Calculated properties

formula & symmetry & case & theory & remark & result \\
\hline
a Si dangling bond (backed by two N and one O) near the interface of Si2N2O on Si(001) & - & 3.5 Å into the amorphous Si2N2O from interface 1, total charge 0, reaction: Si-H + HF → Si-F + H2 & r2SCAN+rVV10 + transition-state theory with a kT/h prefactor & one path at one site in one model; not checked against measurements & base-10 logarithm of the zero-point-corrected forward rate in s⁻¹ at 125 °C -3.3; base-10 logarithm of the zero-point-corrected forward rate in s⁻¹ at 400 °C 3.6 \\
the aqueous cleavage of the Ge-Ge bond of GeH(GeH3)F-GeH3 (a cluster model of germanium) by F⁻ & - & 3 further explicit waters, etchant at 1 mol/L, associative path & ωB97M-V/C-PCM//B3LYP-D4 & this method missed its lab check; no saddle was found, so a constrained structure stands in for it; in ωB97M-V/SMD it lies below a neighboring minimum, so is no barrier from that side & Gibbs energy of activation Δ‡G for TS1 measured from the isolated reactants (formation of the Ge-F bond, 25 °C) 41.6 kJ mol⁻¹ \\
amorphous Si3N4 film surface with NH2 and NH site densities of 4.3 and 4.3 nm⁻², respectively & - & reaction N-H* + Ru(EtCp)2 → N-Ru(EtCp)* + EtCpH (Ru(EtCp)2 = bis(ethylcyclopentadienyl)ruthenium) at a full inhibitor layer of methanesulfonic acid (bound by MeSO3H + NH2* → CH3SO3* + NH3; 3.4 per nm²), less one molecule per cell,, 1.16 nm² of surface per supercell & optB88-vdW//r2SCAN+rVV10 & not checked against measurements; a spectator ligand has slipped on or left its metal; an unconfirmed saddle; its edge-sharing tetrahedra may be unusually reactive; one patch of a glass that a learned potential made; the slab has a lower form & ETS relative to the separated reactants 2.12 eV; energy barrier with respect to the adsorbed state 3.24 eV; ETS(inhibited) − ETS(uninhibited), each at its best site 0.82 eV \\
SOCl2 adsorption on Si(100)-2×1 with a single Cl on each atom of every dimer & - & 0.85 intact molecules per nm² & r2SCAN+rVV10 & at best metastable, as a reacted form is lower in r2SCAN+rVV10 & shortest adsorbate-surface S(ads)···Cl(surf) contact (non-bonded) 3.53 Å; largest change in d(S–Cl) from the free to the adsorbed molecule 0.009 Å; largest change in d(S–O) from the free to the adsorbed molecule 0.001 Å \\
thermal ALD of ruthenium on the (0001) surface of ruthenium by sequential exposure to (η4-buta-1,3-diene)(η6-ethylbenzene)ruthenium(0) and (CH3)2NNH2 & - & doses: 10 Pa for 2 s then 100 Pa for 10 s, with 5 s purges, PhEt: ethylbenzene & a mean-field microkinetic model on RPBE//rev-vdW-DF2 (worse than guessing on published processes) & this model missed its lab check; the precursor already loosens a ligand as it lands; the model has no sink for the precursor's carbon, so any that stays limits growth; no growth of Ru, with solid C favoured; that may be false, as this functional puts deposition too far uphill & net growth per cycle of ruthenium at a deposition temperature of 100 °C 0.00 atoms/nm²; net growth per cycle of ruthenium at a deposition temperature of 200 °C 0.00 atoms/nm²; net growth per cycle of ruthenium at a deposition temperature of 300 °C 0.00 atoms/nm² \\
gaseous TiHCl2⁺ & - & singlet, cation of: dichlorohydridotitanium & ωB97X-D3(BJ) & a ground state's spin is unsure & R_Ti–H 1.625 Å; Ti–Cl distance (center to ligand) 2.085 Å; chlorine–titanium–chlorine angle 112 °; bond angle ∠(Cl–Ti–H) 97 ° \\
bare W(110) & - & reaction Hf(NEtMe)4 → Hf(NEtMe)3* + NEtMe* (Hf(NEtMe)4 = tetrakis(ethylmethylamido)hafnium) at a full inhibitor layer of bis(dimethylamino)dimethylsilane (bound by SiMe2(NMe2)2 → SiC4H12N* + C2H6N*; 1.3 per nm²), 1.48 nm² cell, gas at 10 Pa & transition-state theory on optB88-vdW//r2SCAN+rVV10 & not checked against measurements; an unconfirmed saddle; the inhibitors move aside, over an unknown barrier; the product can fall back, so it assumes a further step that takes 1 s; the top may be a constrained point on the way into the layer; with estimated vibrations & log10 of the net turnover frequency in s⁻¹ at 150 °C, neglecting competing reactions -35.5; log10 of the net turnover frequency in s⁻¹ at 250 °C, neglecting competing reactions -32.7; log10 of the net turnover frequency in s⁻¹ at 350 °C, neglecting competing reactions -30.7 \\
bare Mo(110) & - & reaction NH3 → NH2* + H* (dissociative adsorption), 1.12 nm² cell & RPBE//r2SCAN+rVV10 & r2SCAN+rVV10 missed its lab check on barriers & activation energy with respect to the adsorbed reactant 0.93 eV; ETS relative to separated reactants 0.26 eV; reverse activation barrier Ea(rev) 1.46 eV \\
a-In–Ga–Zn–O with cation ratio In:Ga:Zn = 2:1:2 & - & O vacancy (charge +1; the missing O was bonded to 1 In, 1 Ga and 1 Zn; nearest metals Ga at 1.9 Å, Zn at 2.1 Å, Zn at 2.6 Å, In at 3.0 Å and Ga at 3.7 Å) & DFT (r2SCAN) & not checked against measurements; a learned potential made the glass; this form is never the stable one in HSE06 & square root of the second central moment of the full EPR spectrum due to In, Ga and H hyperfine interactions 64.6 mT; rms width of the whole ESR spectrum from In, Ga and H hyperfine coupling with the dominant nucleus omitted 13.9 mT; effective fraction of the ~160-atom cell over which the spin is delocalised (participation ratio) 0.044 \\
gallium zinc oxide (amorphous, 1 Ga per 2 Zn) & - & O atom (bonded to 1 Ga and 3 Zn at 1.85 to 2.02 Å), pristine structure from quench run 1 & LAK on r2SCAN geometries & such values missed their lab check; a learned potential made the glass & ¹⁷O QCC (C_Q) 1.89 MHz \\
gas-phase reaction Al(MeCp)(CH3)2 → AlH(CH3)2 + cyclo[C(CH2)CHCHCHCH] & - & - & CCSD(T)//PBE0-D3(BJ) & the same calculation in ωB97M-V missed its lab check on main-group barriers; the saddle lies below the separated products; a bond opens before this saddle, over an unknown barrier & ΔH‡_298 (single step) 180.3 kJ mol⁻¹ \\
V–Sr pair (neutral atoms, isolated) & - & lowest-energy spin-unrestricted solution found & scalar-relativistic Hartree-Fock & unlike r2SCAN's & number of spin-up minus spin-down electrons with the atoms 0.3 Å apart 5; number of spin-up minus spin-down electrons with the atoms 1.2 Å apart 5; number of spin-up minus spin-down electrons with the atoms 1.3 Å apart 5; number of spin-up minus spin-down electrons with the atoms 1.4 Å apart 5; number of spin-up minus spin-down electrons with the atoms 1.5 Å apart 5; number of spin-up minus spin-down electrons with the atoms 2.6 Å apart 3 \\
amorphous InGaZnO4 & - & Zn atom (bonded to 5 O; 3.72 Å from the defect) at an O vacancy holding one H (charge -1; as H on metal; the missing O was bonded to 2 In and 1 Zn; nearest metals In at 2.0 Å, In at 2.1 Å, Zn at 2.4 Å, Ga at 2.8 Å and Ga at 2.9 Å) & DFT (r2SCAN) & such values missed their lab check; a learned potential made the glass; metals trap two of the electrons, and in HSE06 such forms are almost never as stable as charge +1 & nuclear quadrupole coupling constant C_Q of ⁶⁷Zn 20.7 MHz; electric field gradient asymmetry parameter 0.10 \\
IrCp(CO)2/O3 thermal ALD process for Ir on Ir(211) & - & doses: 10 Pa for 2 s then 100 Pa for 10 s, with 5 s purges & a mean-field microkinetic model on optB88-vdW//rev-vdW-DF2 (worse than guessing on published processes) & this model missed its lab check; every site acts as a step edge in the model; the precursor already loosens a ligand as it lands; the model has no sink for the precursor's carbon, so any that stays limits growth; saturation is unsure, as dense layers rebuild the surface; self-limited growth; the outcome rests on a by-product's vapour pressure, which is very unsure & net growth per cycle of iridium at a deposition temperature of 400 °C 11 atoms/nm² \\
amorphous HfO2 with 6.7 OH per nm² & - & reaction ZrCl4 → ZrCl3* + Cl*, 1.19 nm² cell, gas at 10 Pa & transition-state theory on rev-vdW-DF2//r2SCAN+rVV10 & this method missed its lab check on sticking probabilities; includes a surface proton's move; one patch of a glass that a learned potential made & decadic logarithm of the rate coefficient in s⁻¹ for reaction out of the adsorbed state at 250 °C 5.0 \\
Zr-substituted wurtzite AlN (cation-site fraction 6.25%) with compensating cation vacancies (cation-site fraction 2.08%) & - & (0001) film, εxx = εyy = +3%, single SQS cell (Al44Zr3N48) & r2SCAN+rVV10 & this method missed its lab check & kt2 (electromechanical coupling) 22.6 % \\
gas-phase reaction TeEt2 + HF → TeEtF + C2H6 & - & - & transition-state theory on PBE0-D3(BJ) & not checked against measurements; the barrier from the reactants' complex may be much higher & log10 of the pseudo-first-order rate constant in s⁻¹ at 100 Pa of co-reactant and 200 °C -19.4; log10 of the pseudo-first-order rate constant in s⁻¹ at 100 Pa of co-reactant and 300 °C -15.4; log10 of the pseudo-first-order rate constant in s⁻¹ at 100 Pa of co-reactant and 400 °C -12.7 \\
gas-phase dissociation ZnMe(NMe2) → Zn(NMe2) + CH3 & - & - & B2GP-PLYP-D3(BJ)//ωB97X-D3(BJ) & not checked against measurements & ΔE_diss(0 K) 3.16 eV \\
interstitial N in a stack of amorphous HfO2 between TiN(001) electrodes & - & 2.2 Å from the electrode's outer plane at interface 1, 8.6×10¹³ per cm² & hybrid DFT (HSE06) & one site in one model; the defect moves or rebonds away from this site & number of electrons the electrode gains from the defect, from Bader analysis -1.33; Q_Bader(N) -1.78 e \\
a (110) superlattice of perovskite SrTiO3 and BaZrO3 & - & 3 and 1 cation planes in turn, stress-free, space group Pmc21, pseudocubic axes a ≤ b & DFT-LDA & the same calculation in r2SCAN+rVV10 missed its lab check; the cell is polar, so this may be a frozen ferroelectric's response; its symmetry isn't settled; omits the quantum motion that keeps real SrTiO3 non-polar & soft-mode frequency along the a axis 42 cm⁻¹; frequency of the b-polarised soft phonon 42 cm⁻¹; soft-mode frequency (E ∥ c) 149 cm⁻¹; fractional soft-mode contribution to ε_ion along a 0.35; soft-mode fraction of the ionic dielectric constant along b 0.35; relative contribution of the soft mode to the lattice dielectric constant along c 0.28 \\
freestanding Hf0.5Zr0.5O2 membrane with (011) faces and 8 cation layers, derived from the polar oIII polymorph (Pca2_1) & - & polar axis along [001], Hf and Zr ordered in alternate layers, 1×2 supercell, F⁻ adsorbates (positive face) paired with substitutional F_O (negative face), 1 of each per 75 Å² & one-shot HSE06 on r2SCAN+rVV10 orbitals and geometries & not checked against measurements; the k-mesh can miss a band edge & ionization energy (IE) of the surface toward which the polarization points 7.66 eV; ionization potential of the negatively polarized surface 7.87 eV; electron affinity (EA) on the face with positive polarisation charge 2.61 eV; EA of the negatively polarized surface 2.82 eV; calculated bandgap energy (counting any surface states) 5.05 eV \\
Cu (111), bare & - & TaCl5 adsorbed on a full inhibitor layer of aniline (bound by aniline → C6H6N* + ½ H2; 5.4 per nm²), less one molecule per cell,, 1.48 nm² of surface per supercell & optB88-vdW//r2SCAN+rVV10 & not checked against measurements & non-dissociative adsorption energy (negative if bound) -0.62 eV \\
As–Sn pair (neutral atoms, isolated) & - & lowest-energy state found, with respect to the isolated atoms & scalar-relativistic r2SCAN & not checked against measurements & interaction energy at a separation of 1.3 Å 47.08 eV; interaction energy at a separation of 1.4 Å 30.12 eV; interaction energy at a separation of 1.5 Å 18.84 eV; interaction energy at a separation of 1.6 Å 11.21 eV; interaction energy at a separation of 1.8 Å 2.605 eV; interaction energy at a separation of 2 Å -1.074 eV \\
nickel monosilicide (NiSi) & Pnma & Hf(Ni) center & r2SCAN + defect scattering theory & not checked against measurements & average residual resistivity per at.% over crystal directions, dilute limit 43.3 μΩ cm per at.%; specific residual resistivity along the a axis (dilute limit) 34.3 μΩ cm per at.%; b-axis residual resistivity per atomic percent in the dilute limit 48.3 μΩ cm per at.%; dilute-limit defect resistivity per at.% for current along c 47.2 μΩ cm per at.% \\
gas-phase reaction ZnCl(dmp) → ZnCl + dmp & - & dmp: 3-dimethylaminopropyl & a collision-limit estimate on ωB97M-V//PBE0-D3(BJ) & not checked against measurements; unsure, as CCSD(T) disagrees & log10(k∞,max/s⁻¹) at 200 °C -18.9; log10(k∞,max/s⁻¹) at 300 °C -12.2; log10(k∞,max/s⁻¹) at 400 °C -7.4 \\
m-zirconia & - & C(O)-Va(O) complex, charge -1, spin 1/2, on the O site with 4 Zr at a mean 2.21 Å and the O site with 3 Zr at a mean 2.09 Å, about C1 symmetry, nucleus: O with 3 Zr at 2.04 to 2.16 Å, 3.79 Å from the atom with the most spin & hybrid DFT (HSE06) & - & ¹⁷O HFC principal value Aii (lowest in magnitude) -4.06 MHz; ¹⁷O HFC principal value Aii (second largest in magnitude) -4.23 MHz; ¹⁷O principal hyperfine coupling constant (largest in magnitude) -8.90 MHz; core-polarization contribution to the ¹⁷O isotropic hyperfine coupling constant 0.99 MHz \\
decomposition of adsorbed AlH(CH3)2 to adsorbed AlH(CH3) and adsorbed CH3 on Al/Rh-terminated RhAl(110) & - & - & harmonic transition-state theory on rev-vdW-DF2 & this method missed its lab check on barriers; only an estimate, as no saddle converged & log10 of the reactive sticking coefficient at 300 °C 0.0 \\
amorphous SiO2 with 4.1 OH per nm² & - & Si atom (in SiH2; bonded to 2 H, and to 2 O of the surface) of the adsorbed product of the step O-H* + O-SiH2I* → (O)2SiH2* + HI (earlier: SiH2I2 binds at O-H and loses I as HI), coverage 0.69 per nm² & r2SCAN on r2SCAN+rVV10 geometries & one small patch, and a learned potential made the glass; the surface is metastable, as it has a lower form; the product may have lower forms & Bader effective charge of silicon in the ground state 2.96 e; Bader atomic charge q(Si) in the core-hole final state, hole charge counted 2.61 e; adsorbate's uptake of Bader electrons in response to core ionisation (overstates the charge transfer) 0.42 \\
fcc Cu(001) / Si-terminated C11b MoSi2(001) junction & - & written bottom/top, 8:5 surface unit cells matched, mismatch strain up to 0.1%, each crystal twisted by 18° from the previous one (close-packed rows) & DFT (r2SCAN) & this method missed its lab check; an idealized interface; it has moments that may be an artifact & Wad of the Cu/MoSi2 interface with Cu below 2.93 J m⁻² \\
4H-silicon carbide & P63mc & C(Si)-Va(Si) complex, 4H polytype, charge -3, spin 1/2, on the hexagonal site of Si and the quasi-cubic site of Si, about Cs symmetry, nucleus: C with 4 Si at 1.87 to 1.91 Å, 2.91 Å from the atom with the most spin, mean of 2 alike & PBEsol on HSE06 geometries & - & A_iso(¹³C) 21.1 MHz; dipolar ¹³C hyperfine coupling constant T (A∥ = a_iso + 2T) 3.48 MHz; Voronoi atomic spin population ρ 0.034 electrons \\
the gas-phase reaction BHF2 → BF + HF & - & - & ωB97M-V//PBE0-D3(BJ) & not checked against measurements & enthalpy of reaction at 298 K 355.1 kJ mol⁻¹ \\
a-HfO2-coated a-SiO2 & - & O atom (bonded to 3 Hf at 2.04 to 2.16 Å; 1.8 Å from the defect's centre; 3.4 Å into the amorphous HfO2 from the interface) at an O vacancy (charge +2; 2.7 Å into the amorphous HfO2 from the interface) in a stack & r2SCAN ΔSCF on HSE06 geometries & atoms' shifts narrowly missed their lab check; one small model of the interface; includes a wider rearrangement of the stack & O 1s chemical shift from the average binding energy in the bulk-like region of the amorphous HfO2 in the absence of the defect 0.86 eV \\